Calculated properties

La0.5Y0.5ScO3/La0.5Y0.5Al0.75Lu0.25O3 on SrTiO3(001) / a dielectric-dependent hybrid+SOC / valence band step from La0.5Y0.5Al0.75Lu0.25O3 to La0.5Y0.5ScO3: 0.083 eV
bilayer with BiTeI on top of Cu2WS4 / HSE06 with a spin-orbit shift / calculated band gap Eg of Cu2WS4: 2.485 eV / calculated band gap Eg of BiTeI: 0.974 eV
MgP2 in #64, valence-band holes / r2SCAN+SOC (remark: The undoped crystal's own electrons and holes change the coefficient by 10 μV/K or more up to 10¹⁸ per cm³ at 900 K, and the second set's often at heavier doping and lower temperature too. Those values hang on the gap, and on giving electrons and holes the same relaxation time. r2SCAN usually makes a gap too narrow. HSE06 gives these bands a gap of 1.30 eV) / highest power factor normalised by the relaxation time at 600 K: 20 ×10¹⁰ W/(m K² s) / highest power factor normalised by the relaxation time at 900 K: 41 ×10¹⁰ W/(m K² s)
Na2Ni(SeO4)2·2H2O in #2, at 300 K / r2SCAN+U / tunnelling contribution as a percentage of thermal conductivity: 18
junction between Al0.8125Ga0.1875N and In0.3125Al0.4375Ga0.25N grown on GaN(0001) / HSE06+SOC (remark: this method failed a lab check: barrier for holes) / valence band step from In0.3125Al0.4375Ga0.25N to Al0.8125Ga0.1875N: -0.434 eV
CuMnPtRh in #47 / r2SCAN / manganese electric field gradient (EFG) asymmetry parameter: 0.28
Cs2FeTe2 in #72 / r2SCAN+rVV10 / energy above the hull (EAH): 40 meV per atom
Ba8NRh2 in #12 / r2SCAN+rVV10 / mean Bader basin volume V_Bader of Ba: 43.4 Å^3 / mean Bader basin volume V_Bader of Rh: 43.8 Å^3 / mean Bader basin volume V_Bader of N: 19.9 Å^3
Cu2O in P21/m, holes / HSE06+SOC / Seebeck coefficient S at T = 900 K and doping concentration 1e+18 cm⁻³: -118 uV/K / Seebeck coefficient S at T = 900 K and doping concentration 1e+19 cm⁻³: 221 uV/K / Seebeck coefficient S at T = 900 K and doping concentration 1e+20 cm⁻³: 215 uV/K / Seebeck coefficient S at T = 900 K and doping concentration 1e+21 cm⁻³: 102 uV/K
Hg2P2O7·2H2O in #2, H_i, in equilibrium with the phases into which the crystal would decompose / r2SCAN with HSE06 band edges / formation energy (EF = Eg/2): 0.52 eV
R3m GeTe(11-20) on a P6_3/mmc Na3As(0001) substrate / r2SCAN+rVV10 with HSE06 band edges (remark: this method missed its lab check) / valence band step from Na3As to GeTe: 0.45 eV
Br4C6O2Rb in #19 / r2SCAN / energy above the hull (EAH): 343 meV per atom / cohesion energy: 4.72 eV/atom
Mn3Co2RhAs3 in Amm2 / r2SCAN+SOC / anisotropy constant K: 0.29 MJ/m³ / magnetic anisotropy ΔE: 0.046 meV per magnetic atom / magnetocrystalline anisotropy field μ₀H_A: 0.81 T / dimensionless magnetic hardness (κ): 0.67 / theoretical maximum energy product: 166 kJ/m³
Ba3P4O13 in P-1, at 300 K / r2SCAN / four-phonon percentage of the total scattering rate of heat-carrying phonons: 15 / tunnelling contribution as a percentage of thermal conductivity: 38
InSe3Te in #11, valence-band holes / r2SCAN+SOC (remark: The undoped crystal's own electrons and holes change the coefficient by 10 μV/K or more up to 10²¹ per cm³ at 300 K, up to 10²¹ at 600 K and up to 10²¹ at 900 K, and the second set's often at heavier doping and lower temperature too. Those values hang on the overlap, and on giving electrons and holes the same relaxation time. r2SCAN can close a real gap. HSE06 gives these bands no gap) / highest power factor normalised by the relaxation time at 600 K: 6.7 ×10¹⁰ W/(m K² s) / highest power factor normalised by the relaxation time at 900 K: 9.0 ×10¹⁰ W/(m K² s)
Cs2Te5 in #63 / r2SCAN+rVV10 shifted to the HSE06 gap / direct-transition absorption coefficient α(589 nm): 25 per μm
Cu2Ge4NbV in #99 / r2SCAN+SOC / orbital moment of Nb for c-axis magnetisation: 0.000 μ_B / orbital moment μL of Nb for spins parallel to the a axis: 0.002 μ_B
Sr3Au2Ge4 in C2/m / r2SCAN / Au-site Vzz: 30.6 ×10²¹ V/m² / gold electric field gradient (EFG) asymmetry parameter: 0.01 / magnitude of the Au quadrupole coupling constant: 404 MHz / highest Au NQR frequency: 202 MHz
AgBHg2S4 in #31 / r2SCAN / Hg-site Vzz: -14.6 ×10²¹ V/m² / mercury electric field gradient (EFG) asymmetry parameter: 1 / magnitude of the Hg quadrupole coupling constant: 136 MHz / highest Hg NQR frequency: 78.7 MHz
AgAsO4Zn in #82, Mn_Zn / r2SCAN with HSE06 band edges / trap level Et − Ev (0/+1): 0.99 eV
Cr2Ni15Y2 in #166 / r2SCAN / density of states at the Fermi level: 0.97 per eV per atom
I4_1md NbP(001)/Fd-3m Ge(111) / r2SCAN+rVV10 (remark: this method failed a lab check: work of separation) / ideal work of separation: 1.55 J/m2
CaGeO5Zr in #2, Nb_Zr, site 1a at 0 0 0 / r2SCAN with HSE06 band edges / emission FWHM at 300 K for hole capture in charge state 0: 0.72 eV
BiSbTe3 in #10, CB electrons / r2SCAN+SOC (remark: The undoped crystal's own electrons and holes change the coefficient by 10 μV/K or more up to 10¹⁹ per cm³ at 300 K, up to 10¹⁹ at 600 K and up to 10²⁰ at 900 K, and the second set's often at heavier doping and lower temperature too. Those values, of which some even have their sign reversed, hang on the gap, and on giving electrons and holes the same relaxation time. r2SCAN usually makes a gap too narrow. HSE06 gives these bands a gap of 0.12 eV) / highest power factor normalised by the relaxation time at 300 K with a Seebeck coefficient of magnitude no less than 100 microvolts per K: 6.5 ×10¹⁰ W/(m K² s)
BaN2Zr in #129, Ba_i, in the growth that favours it most / r2SCAN with HSE06 band edges (remark: further charges may be stable) / charge-state +2 formation energy (EF at the VB maximum): -0.49 eV / charge-state +1 formation energy (EF at the VB maximum): 1.56 eV / charge-state 0 formation energy (EF at the VB maximum): 3.62 eV
Cr3FeAl2 in P4mm / r2SCAN+SOC / orbital moment of Fe for c-axis magnetisation: 0.049 μ_B / orbital moment μL of Fe for spins parallel to the a axis: 0.056 μ_B
hexagonal La2O2S / GW (G₀W₀@r2SCAN) / calculated minimum direct band gap: 4.92 eV / calculated lowest direct energy gap with spin–orbit effects: 4.88 eV
F2MgMnO8P2V in #2 / r2SCAN+U shifted to the HSE06 gap / direct-transition absorption coefficient α(589 nm): 13 per μm
SnNb2O6 in C2/c / r2SCAN+SOC / thermopower of the undoped material at 900 K assuming DOS-proportional scattering: 989 uV/K
AuNbRu in #63 / r2SCAN / Au-site Vzz: -3.13 ×10²¹ V/m² / gold electric field gradient (EFG) asymmetry parameter: 0.93 / magnitude of the Au quadrupole coupling constant: 41.5 MHz / highest Au NQR frequency: 23.5 MHz
IrS6Ti2 in #12 / r2SCAN+rVV10 / Ir-site Vzz: 16.2 ×10²¹ V/m² / iridium electric field gradient (EFG) asymmetry parameter: 0.07
HgK2O12Pu3 in #2 / r2SCAN / average volume per atom: 17.5 A^3/atom